First-principles data

Task: estimate the ωB97M-V//ωB97X-D3(BJ) result for the gas-phase dissociation PdCp(OH) → PdCp + OH (remark: not checked against measurements; a ground state's spin is unsure; a structure keeps a stray imaginary mode).
Answer: 0 K bond dissociation energy 2.51 eV

Task: estimate the ωB97M-V//ωB97X-D3(BJ) result for the gas-phase dissociation SiF2(NH2) → SiF2 + NH2 (remark: not checked against measurements).
Answer: 0 K bond dissociation energy 2.38 eV

Task: estimate the CCSD(T)//ωB97X-D3(BJ) result for AlH2(OSiH3) → AlH(OSiH3) + H (gas phase) (remark: not checked against measurements).
Answer: 0 K bond dissociation energy 3.60 eV

Task: estimate the CCSD(T)//ωB97X-D3(BJ) result for the gas-phase dissociation BH2(OtBu) → BH2 + OtBu (remark: not checked against measurements).
Answer: 0 K bond dissociation energy 6.06 eV

Task: estimate the PBE0-D3(BJ)//ωB97X-D3(BJ) result for the gas-phase dissociation ScCl2(OEt) → ScCl2 + OEt (remark: not checked against measurements; a structure keeps a stray imaginary mode).
Answer: 0 K bond dissociation energy 4.96 eV

Q: What does r2SCAN-D4//ωB97X-D3(BJ) give for the gas-phase dissociation In(OMe)3 → In(OMe)2 + OCH3 (remark: not checked against measurements)?
A: The 0 K bond dissociation energy is 2.50 eV.

Task: estimate the r2SCAN-D4//ωB97X-D3(BJ) result for the gas-phase dissociation HfF2(OH)2 → HfF2(OH) + OH (remark: not checked against measurements).
Answer: 0 K bond dissociation energy 5.61 eV

Q: What does r2SCAN-D4//ωB97X-D3(BJ) give for the gas-phase dissociation InCl2(OSiMe3) → InCl2 + OSiMe3 (remark: not checked against measurements)?
A: The 0 K bond dissociation energy is 3.46 eV.

Q: What does PBE0-D3(BJ)//ωB97X-D3(BJ) give for the gas-phase dissociation Si(vinyl)F2 → SiF2 + C2H3 (remark: not checked against measurements)?
A: The 0 K bond dissociation energy is 2.23 eV.

Task: estimate the r2SCAN-D4//ωB97X-D3(BJ) result for the gas-phase dissociation Ag(PMe3) → Ag + PMe3 (remark: not checked against measurements).
Answer: 0 K bond dissociation energy 0.66 eV

Q: What does CCSD(T)//ωB97X-D3(BJ) give for the gas-phase dissociation MnH(CO)2 → Mn(CO)2 + H (remark: not checked against measurements; a ground state's spin is unsure; spin-contaminated)?
A: The 0 K bond dissociation energy is 2.50 eV.

Task: estimate the B2GP-PLYP-D3(BJ)//ωB97X-D3(BJ) result for the gas-phase dissociation SiH3Me → SiH2Me + H (remark: not checked against measurements).
Answer: 0 K bond dissociation energy 3.85 eV